formula & system & theory & remark & result \\
\hline
tetragonal AgGaS2 (101)/cubic ZnGa2O4 (100) interface & - & r2SCAN+rVV10 & - & d_min (film–substrate) 1.83 angstrom; interfacial dipole -0.30 eV \\
Hf5Si3 deposited on 6H-SiC (000-1) & - & r2SCAN with HSE06 band edges & this method failed its lab check & n-type Schottky barrier height 0.61 eV; p-type Schottky barrier height 2.30 eV \\
rhombohedral perovskite-type LaAlO3 (10−10) with a RuAl (110) overlayer & - & r2SCAN+rVV10 & this method failed a lab check: a work of adhesion's change between two substrates & ideal work of separation 1.25 J/m²; metal–substrate work of adhesion Wa (not exceeding 2σ_metal) 1.25 J/m²; angle of contact 122 degrees \\
a-Be0.7Y0.3O1.15–GaN interface & - & r²SCAN & a learned potential made the glass & insulator mass density ρ 3.701 g/cc; relative permittivity of the insulating film at optical frequencies 3.163 \\
a-Al0.5Sc0.5O1.29N0.14–GaN interface & - & r2SCAN with hybrid band edges & a learned potential made the glass & hole tunneling barrier 0.647 eV \\
F-43m CdS(100) on C2/m Al2O3(100) & - & r2SCAN+rVV10 with HSE06 band edges & - & valence band offset of the film with respect to the substrate 2.20 eV; conduction band offset of the film with respect to the substrate -2.33 eV \\
hexagonal GaN (10-10)/4H SiC (10-10) interface & - & r2SCAN+rVV10 & - & ideal work of separation 3.11 J/m²; d_min (film–substrate) 1.66 angstrom; interfacial dipole -0.47 eV \\
LaGa0.5Y0.5O3/LaScO3 heterostructure, pseudomorphic on LaGa0.5Y0.5O3(001) & - & a dielectric-dependent hybrid + SOC & - & valence band offset of the first layer with respect to the second layer 0.045 eV; calculated bandgap of the first layer 6.672 eV; calculated bandgap of the second layer 6.153 eV \\
SnO monolayer contacted by Ir (100) & - & r2SCAN+rVV10 & - & energy per unit area to separate the interface into unrelaxed slabs 2.770 J/m²; out-of-plane spacing between the 2D layer and the electrode 2.109 angstrom; contact work function 5.751 eV; vacuum level with the sheet relative to that without it -1.157 eV \\
WSSe monolayer (S side down) contacted by Ir (100) & - & r2SCAN+rVV10 & - & energy per unit area to separate the interface into unrelaxed slabs 1.699 J/m²; out-of-plane spacing between the 2D layer and the electrode 2.24 angstrom; contact work function 5.749 eV; vacuum level with the sheet relative to that without it -1.663 eV \\
BaSi on Si(111), with segregated S & - & r²SCAN & - & interface energy -0.27 J/m² \\
Pt deposited on α-Ga2O3 (0001) & - & r²SCAN & - & interface energy 1.71 J/m² \\
cubic CuI (110)/cubic GaSb (110) & - & r2SCAN+rVV10 with HSE06 band edges & not checked against measurements & valence band offset of the film with respect to the substrate -0.86 eV; conduction band offset of the film with respect to the substrate 1.08 eV \\
rhombohedral BaTiO3 (11-20)/orthorhombic SiSe2 (010) interface & - & r2SCAN+rVV10 & - & ideal work of separation 0.28 J/m²; d_min (film–substrate) 2.83 angstrom; interfacial dipole 0.07 eV \\
Ti3Nb on amorphous Al2O3 & - & r²SCAN & a learned potential made the glass & Φm of the separated electrode 3.707 eV; work per unit area to separate the interface without relaxation 3.615 J/m² \\
trigonal Er2O2Se (0001)/zircon-type NbBO4 (100) interface & - & r2SCAN+rVV10 & - & ideal work of separation 0.92 J/m²; d_min (film–substrate) 2.02 angstrom; interfacial dipole -0.97 eV \\
rhombohedral Sr2NI (10-14)/rhombohedral RbHoSe2 (10-14) & - & r2SCAN+rVV10 with HSE06 band edges & 4f levels left out & valence band offset of the film with respect to the substrate -1.01 eV; conduction band offset of the film with respect to the substrate -0.78 eV \\
I-42d ZnGeAs2(100) on P-4m2 Ga2AsP(001) [zincblende (100)], fit 3 & - & r2SCAN+rVV10 with HSE06 band edges & not checked against measurements & valence band offset of the film with respect to the substrate 0.31 eV; conduction band offset of the film with respect to the substrate -0.42 eV \\
Y3Au2 deposited on BAs (001) & - & r²SCAN & - & interface energy -1.22 J/m² \\
MgAl2Se4 on GaS & - & HSE06 with r2SCAN's spin-orbit shift & - & calculated bandgap of the bottom layer 3.297 eV; calculated bandgap of the top layer 2.101 eV \\
a-Nb0.9Si0.1O2.45–MoSe2 monolayer interface & - & r2SCAN with hybrid band edges & a learned potential made the glass; this method failed its lab check & electron tunneling barrier -0.085 eV; hole tunneling barrier 3.506 eV \\
NbC deposited on GaP (001) & - & r²SCAN & - & interface energy 0.55 J/m² \\
Pnma PtGe(011) on Pbam Pb3O4(110) & - & r2SCAN+rVV10 with HSE06 band edges & this method failed a lab check: a barrier's change between two metals on one substrate & n-type Schottky barrier height 0.15 eV; p-type Schottky barrier height 1.59 eV \\
a-Sn0.6Nb0.4O2.2–WS2 monolayer interface & - & dielectric-dependent PBE0 & a learned potential made the glass; this method failed its lab check & calculated band-gap energy of the gate insulator 4.324 eV \\
cubic LaAlO3 (110)/trigonal Te (10-10) interface & - & r2SCAN+rVV10 & - & ideal work of separation 0.37 J/m²; d_min (film–substrate) 2.75 angstrom; interfacial dipole 0.13 eV \\
HfS2/PbFI heterobilayer & - & r2SCAN+rVV10 with HSE06 band edges & this method failed a lab check: barrier for holes & valence band offset of the bottom layer with respect to the top layer -0.046 eV \\
Li deposited on AlSb (001) & - & r2SCAN with HSE06 band edges & this method failed a lab check: a barrier's change between two contacts on one III–V crystal; this method failed a lab check: a barrier's change between two nitrides or other such compounds on Si or Ge & n-type Schottky barrier height 0.10 eV; p-type Schottky barrier height 1.47 eV \\
cubic FeCo (110)/rock-salt NiO (100) interface & - & r2SCAN+rVV10 & - & d_min (film–substrate) 2.00 angstrom; interfacial dipole 1.03 eV \\
amorphous Hf0.5La0.5O1.27N0.32 on In2AsP & - & dielectric-dependent PBE0 & a learned potential made the glass; this method failed its lab check & calculated band-gap energy of the gate insulator 4.425 eV \\
Ga substituting for Ge or Si at the Si0.75Ge0.25/Si(001) heterointerface & impurity sheet density 1.69×10¹⁴ cm⁻² & HSE & the alloy is an ordered stand-in & E(Si site, interior of Si) − E(main interface site) 0.17 eV; energy of the Si-site substitutional defect in the first atomic layer on the Si0.75Ge0.25 side, relative to the primary interface site 0.04 eV; solute energy relative to the main interface site (substituted for Si, second atomic layer on the Si0.75Ge0.25 side) 0.00 eV; dopant energy on the Si sublattice deep inside Si0.75Ge0.25, relative to the primary interface site -0.04 eV \\
I4/mmm MoSi2(001) on F-43m InP(110) & - & r2SCAN+rVV10 & - & d_min (film–substrate) 2.27 angstrom; interfacial dipole 0.07 eV \\
trigonal Sb2Te (0001)/orthorhombic BaZnF4 (110) interface & - & r2SCAN+rVV10 & - & d_min (film–substrate) 2.86 angstrom; interfacial dipole -0.36 eV \\